First-principles data

Calculations on Nb<sub>3</sub>NiO<sub>8</sub> (space group Cm) with HSE06 hybrid DFT yield a density of states N(E) averaged over approximately E<sub>F</sub> ± 0.4 eV of 0.109 states/eV per atom, a spin polarization near the Fermi level of -0.06 % and a max. atomic spin moment m<sub>s</sub> of 1.734 Bohr magnetons. With HSE06 hybrid DFT, we obtain for GeSi<sub>6</sub>C (space group R3m) a density of states N(E) averaged over approximately E<sub>F</sub> ± 0.2 eV of 0.020 states/eV per atom. With r2SCAN meta-GGA, we obtain for SrCd2Sb2 (space group P-3m1) a formation energy per atom of -0.65 eV/atom. With GGA-PBEsol, we obtain for ZrSc<sub>2</sub>Pt<sub>3</sub>Cd<sub>3</sub> (space group Amm2) an average volume per atom of 18.7 Å3/atom. Calculations on Mn<sub>3</sub>Pt<sub>5</sub> (space group P2/m) with GGA-PBEsol yield an isotropic aggregate V<sub>S</sub> of 2.486 km s⁻¹ and a Debye temperature from elastic constants of 340.9 K. With r2SCAN meta-GGA, we obtain for Rb<sub>3</sub>RuH<sub>6</sub> (space group Fm-3m) (pressure: 3 GPa) a max. atomic spin moment m<sub>s</sub> of 0.958 Bohr magnetons. Calculations on ordered Ba<sub>0.5</sub>Sr<sub>0.5</sub>TiO<sub>3</sub> (space group P4/mmm) ((001) plane strained biaxially by +0.8%) with r2SCAN meta-GGA yield an average volume per atom of 12.5 Å3/atom. Calculations on ordered Sn<sub>0.25</sub>Ge<sub>0.75</sub>Se<sub>0.75</sub>Te<sub>0.25</sub> (space group Amm2) with r2SCAN meta-GGA yield an average volume per atom of 25.2 Å3/atom. With PBEsol+SOC, we obtain for HfAg<sub>8</sub> (space group I4/mmm) a density of states N(E) averaged over approximately E<sub>F</sub> ± 0.2 eV of 0.560 states/eV per atom. Calculations on Y<sub>3</sub>Pd<sub>3</sub>Al<sub>2</sub>Cd (space group Amm2) with PET-OMat-S (machine-learned potential) yield an average volume per atom of 20.7 Å3/atom. Calculations on FeIn<sub>4</sub> (space group Im-3m) (ferromagnetic alignment) with GGA-PBEsol (remark: doubtful) yield a density of states N(E) averaged over approximately E<sub>F</sub> ± 0.4 eV of 0.461 states/eV per atom. Calculations on C<sub>13</sub>H<sub>10</sub>N<sub>4</sub>Te<sub>5</sub> (space group C2) ((010) plane strained biaxially by -1.5%) with RS-DDH yield a computed energy gap of 2.44 eV. Calculations on Na<sub>2</sub>InH<sub>5</sub> (space group P4/mmm) with PET-OMAD-S (machine-learned potential) yield a formation energy per atom of 0.08 eV/atom. With DD-PBE0+SOC, we obtain for ordered K<sub>0.5</sub>Rb<sub>2.5</sub>AgBr<sub>2</sub> (space group C2/m) a computed energy gap of 3.30 eV. Calculations on ZrPtAl (space group P-62m) (-1% uniaxial strain along [1-100]) with HSE06 hybrid DFT (remark: doubtful: the average over energy may be far from the value at the Fermi level itself, and can even change the other way) yield a density of states N(E) averaged over approximately E<sub>F</sub> ± 0.2 eV of 0.540 states/eV per atom. With MS2, we obtain for HfTi<sub>2</sub>C (space group Cmmm) a density of states N(E) averaged over approximately E<sub>F</sub> ± 0.2 eV of 0.747 states/eV per atom and a mean magnitude of the group velocity on the Fermi surface of 2.991 10⁵ m/s. With GGA-PBEsol, we obtain for brannerite-type ZnV<sub>2</sub>O<sub>6</sub> (space group C2/m) ([001] axis strained uniaxially by +1%) a hole effective mass m<sub>h</sub>* harmonically averaged over directions of 1.268 m_0. Calculations on ScAu<sub>6</sub>Zn (space group P4/mmm) with HSE06 hybrid DFT yield a computed energy gap of 0.00 eV. With rMS-RPBEl, we obtain for Mg3Co4Ga (space group P4/mmm) (remark: doubtful: it relaxed to a cell whose proportions differ from the given one's by over 8%) a total magnetic moment per atom of 0.34 μB/atom. Calculations on LaYO<sub>3</sub> (space group R-3) with HSE06 hybrid DFT yield a computed direct band gap of 5.970 eV. Calculations on Cu<sub>4</sub>GeTe<sub>5</sub> (space group R-3m) (at the lattice parameters of Sn<sub>4</sub>GeTe<sub>5</sub>) with GGA-PBEsol (remark: doubtful) yield a density of states N(E) averaged over approximately E<sub>F</sub> ± 0.2 eV of 0.622 states/eV per atom. Calculations on YSc<sub>2</sub>In<sub>2</sub>N<sub>5</sub> (space group R3m) with GGA-PBEsol yield an average volume per atom of 12.4 Å3/atom. Calculations on Co<sub>3</sub>RuNi<sub>4</sub> (space group P4/mmm) with MACE-MPA-0 (machine-learned potential) yield a formation energy per atom of 0.08 eV/atom. With HSE06 hybrid DFT, we obtain for Ga<sub>4</sub>BPAs<sub>4</sub> (space group Imm2) a length of lattice vector a of 3.821 Å, a b of 3.836 Å, a c lattice constant of 27.71 Å, a mass density of 5.073 g/cm3, an average nearest-neighbour interatomic distance of 2.342 Å and a shortest Ga–neighbor distance in the first coordination shell of 2.364 Å.